DFT results

With transition-state theory on HSE06-D3(BJ)//r²SCAN+rVV10, we obtain for the reaction O-H* + MoOCl4 → O-MoOCl3* + HCl at a full inhibitor layer of (dimethylamino)trimethylsilane (bound by SiMe3(NMe2) + H* → SiC3H9* + C2H7N; 2.8 per nm²) on amorphous SiO2 with 4.1 OH per nm² (1.45 nm² cell, gas at 10 Pa) (remark: not checked against measurements; one patch of a glass that a learned potential made; the slab has a lower form; with estimated vibrations) an activation energy for reaction out of the adsorbed state from the Arrhenius equation at 400 °C of 2.29 eV, a log10(k/s⁻¹) from the adsorbed state at 400 °C of -5.4, a log kb (base 10, backward reaction, s⁻¹) at 400 °C of 2.4 and a log10 γ (γ = reaction probability per collision) at 400 °C of -18.3. Calculations on the reactant complex (RC) for the ligand-exchange reaction MoO2Br2 + AlH(CH3)2 → MoH(O)2Br + Al(CH3)2Br in the gas phase (singlet state) with PW6B95-D3(BJ)//ωB97X-D3(BJ) (remark: not checked against measurements) yield an enthalpy minus the summed enthalpies of the isolated reactants, all at 298 K of -87.8 kJ mol⁻¹. Calculations on one HCl molecule in SiO2 (amorphous, Si:OH = 6:1, model formula Si36O75H6) (at the bottleneck of one simulation cell, within a ring of 10 Si and 10 O, centered 2.24 Å from the nearest atom of the unperturbed glass, shortest contact H···O 2.12 Å) with PBE0-D3(BJ) on r²SCAN+rVV10 geometries (remark: not checked against measurements; the glass is a bond-switching model) yield an activation energy for permeation, from the gas phase to the top of the easiest path through the glass of 0.49 eV and a diffusion activation energy ED (maximum along the most favourable pathway through the glass, measured from the most stable site) of 0.95 eV. Calculations on H interstitial near the m-HfO2(001)/a-SiO2 interface (monoclinic HfO2 region, 5.6 Å from interface 2, coordination changing from 1 O at q = +1 to 3 Hf at q = -1) with HSE06 (remark: one site in one model; a metastable level; the H stays a proton, with its electrons on the stack's own atoms; its depth differs with its charge; this method missed its lab check) yield a trap level Et(0/-1) above EV of monoclinic HfO2 of 2.54 eV, a depth of the (0/-1) transition level below the m-HfO2 conduction-band edge of 3.14 eV, a (0/-1) charge transition level above the VBM of amorphous SiO2 of 3.13 eV and an E_CBM(a-SiO2) − ε(0/-1) of 4.34 eV. With rev-vdW-DF2, we obtain for the reaction CH3C(O)CHC(CH2)O* → CH2C(O)CHC(CH2)O* + H* on Mo(111) a TS C···H distance (bond cleavage) of 1.51 Å, a rigid-slab imaginary frequency at the first-order saddle point, given as a positive number of 986 cm^-1, a q_Bader(ads) at the TS of -1.77 e and a zero-point vibrational energy correction to the forward reaction barrier of -0.13 eV. With harmonic transition-state theory on RPBE//rev-vdW-DF2, we obtain for the reaction Rh(chd)* → Rh(cyclo[CH2CHCHCHCHCH])* + H* on Rh(111) (chd: 1,3-cyclohexadiene) a log10(k1/s⁻¹), forward step, T = 200 °C of 1.8, a log10(k1/s⁻¹), forward step, T = 300 °C of 3.5, a log10(k1/s⁻¹), forward step, T = 400 °C of 4.8 and a lg(k_rev/s⁻¹) at 300 °C, site-normalised, unit coverages of 5.8. With HSE06 (partly with r²SCAN force constants) + T-matrix and Boltzmann transport, we obtain for the Zn_{Ga} defect in GaAs (q = -1, defect density 1×10²⁰ cm⁻³, without phonon-carrier scattering) (remark: the same calculation in r2SCAN missed its lab check on dopants that give free carriers; the change in the bonds probably reaches beyond the atoms calculated) a κ_lat at 300 K with the defects modeled as pure mass disorder of 46.1 W m⁻¹ K⁻¹. With HSE06 + one-dimensional multiphonon theory, we obtain for the Mo_{i} defect in Si (total magnetization (μB): 1 for q = +1, 0 for q = 0) (remark: from an extrapolated curve; other routes probably dominate; such values missed their lab check badly, and real capture can be far faster) a direct NMP hole capture cross section, 300 K, charge state 0 of 1.5e-16 cm², a direct NMP hole capture cross section, 150 K, charge state 0 of 6.1e-17 cm², a direct NMP hole capture cross section, 450 K, charge state 0 of 3e-16 cm², a hole trapping coefficient at 300 K via direct multiphonon emission, trap charge state 0 prior to capture of 2.4e-09 cm³/s and an Ea of the hole-capture cross-section σp(T) around 300 K (initial charge state q = 0) of 0.04 eV. With r2SCAN, we obtain for interstitial hydrogen in amorphous InGaZnO4 (q = -1, H–Zn = 1.75 Å, H–In = 2.10 Å, nearest O at 2.62 Å from H) (remark: a learned potential made the glass; this method's wavenumbers just missed their lab check) a highest harmonic vibrational frequency of H of 1212 cm^-1 and a q_Bader(H) of -0.49 e. With G0W0 from r²SCAN + r²SCAN relaxation energies, we obtain for the W_{i} defect in GaP (remark: a lower state may be missing; spin-orbit coupling matters here, and is left out; less sure for a partly filled d or f shell; not converged with the cell's size; not checked against measurements) a (+/0) thermodynamic transition level above the valence band edge of 1.15 eV. With LAK on r²SCAN geometries, we obtain for an In atom (neighbours O at 2.04, 2.11, 2.12, 2.15 and 2.26 Å; nearest metal Ga at 2.93 Å; 4.78 Å from the defect) at an O vacancy (charge +1; the missing O was bonded to 2 In and 1 Zn; nearest metals In at 2.1 Å, In at 2.3 Å, Zn at 2.3 Å, In at 3.0 Å and In at 3.2 Å) in amorphous InGaZnO_x (In/Ga/Zn molar ratio 2/1/3) (remark: a learned potential made the glass; this form is never the stable one in HSE06) a s-orbital spin population in the atom's PAW sphere of 0.004 electrons, a np↑ − np↓ within the atomic PAW sphere of 0.003 electrons and a local d spin magnetization in the PAW sphere of 0.001 electrons. With HSE06, we obtain for a vacancy of Si in beta-Si3N4 in P63/m (charge -3, spin 1/2, about Cs symmetry, nucleus: Si with 4 N at 1.65 to 1.78 Å, part of the defect, 1.65 Å from the atom with the most spin) (remark: the isotropic part lacks core polarization) an A_iso(²⁹Si) of 30.2 MHz and an axial component b of the ²⁹Si hyperfine tensor (A∥ = a + 2b) of -2.01 MHz. Calculations on the aqueous half-reaction [CoCl(H2O)5]²⁺ + e⁻ ⇌ [CoCl(H2O)5]⁺ with ωB97M-V/SMD//B3LYP-D4 with no outer waters and a literature proton hydration energy (remark: this method missed its lab check; the method's mean absolute error on like measurements is 0.49 V) yield a standard reduction potential vs. SHE of 2.49 V. With a mean-field microkinetic model on RPBE//rev-vdW-DF2 (worse than guessing on published processes), we obtain for thermal atomic layer deposition of Ru on Ru(10-15) using CpRu(CO)2Et and O3 (doses: 10 Pa for 2 s then 100 Pa for 10 s, with 5 s purges) (remark: this model missed its lab check; every site acts as a step edge in the model; the precursor already loosens a ligand as it lands; the model has no sink for the precursor's carbon, so any that stays limits growth; saturation is unsure, as dense layers rebuild the surface; etching; that may be false, as this functional puts deposition too far uphill; the outcome rests on a by-product's vapour pressure, which is very unsure; etching may be this functional's error) a net areal density of Ru atoms added per cycle at 400 °C of -22000 atoms/nm². With PBEsol, we obtain for interstitial C at the Σ3 (112)[1-10] symmetric tilt grain boundary in fluorite CoSi2 (solute coverage of one atom per 1.04 nm²) (remark: not checked against measurements; the fracture surfaces are metastable) a Δ(2γ_int) per solute atom in the Rice-Wang model, solute at its most stable site on either fracture surface (negative = embrittling) of -0.98 eV. Calculations on the gas-phase reaction WOF4(SMe2) → WOF4 + Me2S with PBE0-D3(BJ) (remark: this method missed its lab check) yield a bond dissociation enthalpy, ΔH_298 of 76.0 kJ mol⁻¹ and a molar reaction entropy Δ_rS_m at 298 K and 1 bar of 155 J/(mol K). Calculations on the second intermediate (IM2) in the aqueous-phase, H2SO4-promoted hydrolysis of the Si-N bond of silicon nitride modeled as the cluster Si(NH2)3-N(SiH3)2 (3 further explicit waters, etchant at 1 mol/L, its parts already together, associative path; at this point: adduct) with B3LYP-D4/C-PCM yield a length of the Si–N bond to the leaving group of 1.756 Å, a Si–O bond distance (new bond) of 1.669 Å and a ∠(new ligand–central atom–leaving group) of 111 °. With transition-state theory on optB88-vdW//r²SCAN+rVV10, we obtain for the reaction HfI4 → HfI3* + I* at a full inhibitor layer of butanethiol (bound by BuSH → C4H9S* + ½ H2; 6.1 per nm²), less one molecule per cell, on clean (111) facet of Cu (in-plane cell area 1.48 nm², pressure of the gas 10 Pa) (remark: not checked against measurements; from a constrained structure, not a true saddle; includes a rearrangement of the surface; the inhibitors move aside, over an unknown barrier; the product can fall back, so it assumes a further step that takes 1 s; the top may be a constrained point on the way into the layer; with estimated vibrations) a log10(r_net / s⁻¹) per site at 150 °C, competing reactions neglected of -15.6, a log10(r_net / s⁻¹) per site at 250 °C, competing reactions neglected of -15.2 and a log10(r_net / s⁻¹) per site at 350 °C, competing reactions neglected of -14.9. With PBE0-D3(BJ) on r²SCAN+rVV10 geometries, we obtain for the reaction Si-Si + NH3 → Si-NH2 + H-Si of one molecule with one Si-Si bond in a-Si:H with 10 at.% H (H12Si108 model) (at one 2.48 Å bond picked for a low transition state, with the attacked Si bonded to 1 H and 3 Si, and the leaving Si to 4 Si at angles of 101°, 118° and 126° to the bond) (remark: not checked against measurements; a learned potential made the glass; other bonds change too; some cells of the glass have a lower form) an initial-state energy (molecule next to the bond) referenced to the free gas and the bare glass of -1.35 eV. With HSE06, we obtain for Hg on Al's site in wurtzite AlN in P63mc (net spin 1 μB at charge 0 and 0 μB at charge -1) (remark: such energies were too low in their lab check) a vertical emission energy for radiative electron capture at charge state 0 of 3.78 eV, an optical ionization energy (vertical) for electron detrapping from charge -1 of 4.93 eV, a vertical emission energy for radiative hole capture at charge state -1 of 0.67 eV and a vertical valence-band-to-defect transition energy, initial charge 0 of 1.81 eV. With r²SCAN+rVV10, we obtain for polar orthorhombic (Pca21) ZrO2 with Cr on 6.25% of the cation sites and compensating vacancies on 1.56% of the O sites (zero stress, one Zr30Cr2O63 special quasirandom structure (SQS)) a mean static dielectric constant at fixed strain of 24.4, a static k value along the long a-axis at fixed strain of 20.8, a static dielectric constant along b at fixed strain of 25.7 and a static k value along the polar c axis at fixed strain of 26.7. Calculations on the reaction Zr-O + H2 → Zr-H + H-O of one molecule with one Zr-O bond in amorphous ZrO2 (at one 2.13 Å bond picked as typical, with the attacked Zr bonded to 6 O, and the leaving O to 3 Zr at angles of 110° and 143° to the bond) with r²SCAN on r²SCAN+rVV10 geometries (remark: the same calculation in r2SCAN+rVV10 missed its lab check on reaction energies; a learned potential made the glass; other bonds change too; the search is unsure in glasses with a metal; the attacked bond doesn't fully break) yield a reaction energy ΔE referenced to the isolated molecule and the bare glass, negative if favorable of 1.68 eV. With r²SCAN+rVV10//rev-vdW-DF2, we obtain for CH3CHCH2/Ir(211) (remark: the same calculation in rev-vdW-DF2 missed its lab check) a chemisorption or physisorption energy (negative if bound) of -2.28 eV and an E_f (vs. CH4(g), H2(g)) of 0.89 eV. Calculations on NH3 on a GaN(10-10) slab terminated by one OH per top Ga atom and one H per top N atom (undissociated, 1.01 molecules/nm²) with r²SCAN+rVV10 (remark: not checked against measurements) yield an E_slab+ads − E_slab − E_ads,free of -0.54 eV.